Simulation summary

Formula  Case  Method  Average distance between the defect S and its 2 neighbouring Ga atoms in a supercell of 64 lattice sites sampled at a single k-point [angstrom]
CuAu-type GaInAs2  vacancy–S defect pair (V_In–S_As), In and Ga in alternate (001) planes (the real alloy is mostly random), charge -2, Cs symmetry  RPBE at r2SCAN's lattice  2.417